AlScCO in P6₃mc / HSEsol / E_form -1.91 eV per atom
Pnma YAlO₃ (100)/F4̄3m InP (110) heterointerface / r²SCAN+rVV10 with HSE06 band edges / valence band lineup (film measured from the substrate) -2.91 eV / conduction band lineup (film measured from the substrate) 3.06 eV
junction between InGaP (50% In) and In₀.₂₅Al₀.₆₂₅Ga₀.₁₂₅P, (001) orientation, at the in-plane lattice constant of GaAs / HSE06+SOC / conduction band lineup (second layer measured from the first layer) -0.182 eV / valence band lineup (first layer measured from the second layer) 0.262 eV / calculated band gap of the first layer 1.94 eV / calculated band gap of the second layer 2.02 eV
Pnma Ru4Si3(010) on P63/mmc Ru(10-10) / r²SCAN+rVV10 / work of separation 4.94 J/m^2 / shortest nearest-neighbor distance across the interface 2.31 Å / work function of the film minus that of the substrate -0.0132 eV
C222₁ Y₃TaO₇ (110)/P4₂/nmc ZrO₂ (101) heterointerface / r²SCAN+rVV10 with HSE06 band edges / valence band lineup (film measured from the substrate) 0.738 eV / conduction band lineup (film measured from the substrate) 0.111 eV
Zr₃W/amorphous Al₂O₃ interface / r²SCAN (remark: a learned potential made the glass; this method failed a lab check: effective work function on HfO₂) / Φ_m,eff 3.53 eV
P4̄3m Cu₃NbSe₄ (110)/F4̄3m GaAs (110) heterointerface / r²SCAN+rVV10 with HSE06 band edges / valence band lineup (film measured from the substrate) -0.393 eV / conduction band lineup (film measured from the substrate) 0.450 eV
Fm-3m Ag(100) on I4/mmm ZrAl3(001) / r²SCAN+rVV10 / work of separation 2.88 J/m^2 / shortest nearest-neighbor distance across the interface 2.76 Å / work function of the film minus that of the substrate 0.0805 eV
F4̄3m ZnSe (100)/Cmcm BaZnOS (010) heterointerface / r²SCAN+rVV10 with HSE06 band edges / valence band lineup (film measured from the substrate) 1.25 eV / conduction band lineup (film measured from the substrate) 0.212 eV
Ti3V2Ge3 in P63/mcm / r²SCAN / shear modulus G 90 GPa / E 224 GPa
amorphous Hf₀.₈Zr₀.₂O₁.₂₂N₀.₅₂ on 4H-SiC / r²SCAN with hybrid band edges (remark: a learned potential made the glass) / valence band lineup (semiconductor measured from the insulator) 1.17 eV
P6₃mc ZnS (0001)A/P3̄m1 La₂O₃ (0001) / r²SCAN+rVV10 / work of separation 1.03 J/m^2 / shortest nearest-neighbor distance across the interface 1.99 Å / potential step due to the interface dipole 1.76 eV